{"formula": "tetragonal Ca-Nb-Ir compound CaNb2Ir2", "sg": "I4/mmm, #139", "case": "Sc_Nb center, 1 in 10", "xc": "r2SCAN", "electronic DOS in a window of about ±0.4 eV centered on the Fermi energy [states/eV per atom]": 0.470}
{"formula": "tetragonal Co4PdSe8 (cobalt palladium selenide)", "sg": "I-4m2, #119", "xc": "HSE12s", "electronic DOS in a window of about ±0.4 eV centered on the Fermi energy [states/eV per atom]": 0.330}
{"formula": "Ta4N5", "sg": "I4/m", "case": "Se substituting for N (5-fold site), 1 in 20", "xc": "HSE06", "electronic DOS in a window of about ±0.4 eV centered on the Fermi energy [states/eV per atom]": 0.141}
{"formula": "rhombohedral Sc-Ir-Cu-Al compound Sc4IrCu2Al", "sg": "R-3m, #166", "case": "Ta_Sc center (next to 3 Al, 4 Cu, 1 Ir and 6 Sc), 1 in 16", "xc": "r2SCAN+SOC", "electronic DOS in a window of about ±0.4 eV centered on the Fermi energy [states/eV per atom]": 0.560}
{"formula": "monoclinic TaNb3Ni2Si4 (tantalum niobium nickel silicide)", "sg": "Cm, #8", "xc": "PBEsol", "electronic DOS in a window of about ±0.4 eV centered on the Fermi energy [states/eV per atom]": 0.335, "Hill shear modulus [GPa]": 135.4, "Hill-averaged Young's modulus [GPa]": 336.8, "highest Γ-point phonon frequency of the simulation cell [cm^-1]": 502.0, "mixing energy relative to Nb2NiSi2 and Ta2NiSi2 in the Immm structure [meV/atom]": -1.267, "VRH Poisson's ratio": 0.244}
{"formula": "rhombohedral La-Ir-Pt-Ni compound La6Ir2PtNi", "sg": "R3, #146", "case": "Vac_Ir^0 center (next to 6 La and 1 Ni), 30-atom cell", "xc": "optPBE-vdW", "electronic DOS in a window of about ±0.4 eV centered on the Fermi energy [states/eV per atom]": 0.920}
{"formula": "tetragonal YCu6Ge2 (yttrium copper germanide)", "sg": "P4/mmm, #123", "case": "Vac_Cu^0 center (14-fold site), 36-atom cell", "xc": "HSE06", "electronic DOS in a window of about ±0.4 eV centered on the Fermi energy [states/eV per atom]": 0.263}
{"formula": "triclinic Pd-Fe-Ni compound PdFe4Ni2", "sg": "P-1, #2", "xc": "BEEF-vdW", "electronic DOS in a window of about ±0.4 eV centered on the Fermi energy [states/eV per atom]": 0.929, "spin polarization near the Fermi level [%]": -65.21, "maximum atom-resolved spin moment [μB]": 2.726}
{"formula": "monoclinic Y5Ge4 (yttrium germanide)", "sg": "C2/m, #12", "xc": "optB88-vdW", "electronic DOS in a window of about ±0.4 eV centered on the Fermi energy [states/eV per atom]": 0.607}
{"formula": "Sc2Pt2Pd2ZnCd", "sg": "P-4m2", "xc": "r2SCAN", "electronic DOS in a window of about ±0.4 eV centered on the Fermi energy [states/eV per atom]": 0.424}
{"formula": "tetragonal Y2Pd4ZnSi3 (yttrium palladium zinc silicide)", "sg": "P-4m2, #115", "case": "Vac_Pd^0 center (site 1 of 3), 30-atom cell", "xc": "HSE06", "electronic DOS in a window of about ±0.4 eV centered on the Fermi energy [states/eV per atom]": 0.401}
{"formula": "hexagonal Mg-Rh-Ni-In compound Mg3Rh2NiIn3", "sg": "P-62m, #189", "case": "Ni_Rh^0 center, 27-atom cell", "xc": "LDA", "electronic DOS in a window of about ±0.4 eV centered on the Fermi energy [states/eV per atom]": 0.484}
{"formula": "orthorhombic Ba-Ag-Ga compound Ba4Ag3Ga", "sg": "Pmm2, #25", "case": "Vac_Ba^0 center (next to 5 Ag and 2 Ga), 32-atom cell", "xc": "r2SCAN", "electronic DOS in a window of about ±0.4 eV centered on the Fermi energy [states/eV per atom]": 0.778}
{"formula": "monoclinic La-Ag-Cu compound LaAg8Cu4", "sg": "C2/m, #12", "xc": "rMS-RPBEl", "electronic DOS in a window of about ±0.4 eV centered on the Fermi energy [states/eV per atom]": 0.353}
{"formula": "cubic Laves phase TiCr2", "case": "Sc_Ti center, 1 in 8", "xc": "r2SCAN+SOC", "electronic DOS in a window of about ±0.4 eV centered on the Fermi energy [states/eV per atom]": 0.678}
{"formula": "orthorhombic Zr5CN4", "sg": "Immm, #71", "case": "Vac_Zr^0 center (site 3 of 3), 30-atom cell", "xc": "r2SCAN", "electronic DOS in a window of about ±0.4 eV centered on the Fermi energy [states/eV per atom]": 0.254}
{"formula": "infinite-layer CaCuO2", "xc": "r2SCAN+D3(BJ)-ATM+SOC", "electronic DOS in a window of about ±0.4 eV centered on the Fermi energy [states/eV per atom]": 0.171}
{"formula": "monoclinic Li2ScMnS4 (lithium scandium manganese sulfide)", "sg": "P2/m, #10", "xc": "r2SCAN+rVV10", "electronic DOS in a window of about ±0.4 eV centered on the Fermi energy [states/eV per atom]": 0.201, "spin polarization near the Fermi level [%]": 99.56, "maximum atom-resolved spin moment [μB]": 3.919}
{"formula": "tetragonal Ir-Pt compound Ir3Pt", "sg": "P4/mmm, #123", "xc": "AM05", "electronic DOS in a window of about ±0.4 eV centered on the Fermi energy [states/eV per atom]": 1.078}
{"formula": "tetragonal Ca2IrAgC (calcium iridium silver carbide)", "sg": "P4/mmm, #123", "case": "Xe_i^0 center, 30-atom cell", "xc": "r2SCAN+SOC", "electronic DOS in a window of about ±0.4 eV centered on the Fermi energy [states/eV per atom]": 0.324}
{"formula": "La5Pb3Sb", "sg": "P63/mcm", "case": "neutral Pb vacancy, 36-atom cell", "xc": "HSE03", "electronic DOS in a window of about ±0.4 eV centered on the Fermi energy [states/eV per atom]": 0.710}
{"formula": "monoclinic La3Pt4Ge2 (lanthanum platinum germanide)", "sg": "C2/m, #12", "case": "Ge_i^0 center, 27-atom cell", "xc": "HSE06", "electronic DOS in a window of about ±0.4 eV centered on the Fermi energy [states/eV per atom]": 0.420}
{"formula": "tetragonal Hf-Fe-Ga compound Hf4FeGa", "sg": "P4/mcc, #124", "case": "Pb_Ga center, 1 in 4", "xc": "HSE03", "electronic DOS in a window of about ±0.4 eV centered on the Fermi energy [states/eV per atom]": 0.723}
{"formula": "orthorhombic Ca-Pd-Cd compound CaPdCd", "sg": "Pnma, #62", "xc": "HSE06", "electronic DOS in a window of about ±0.4 eV centered on the Fermi energy [states/eV per atom]": 0.357}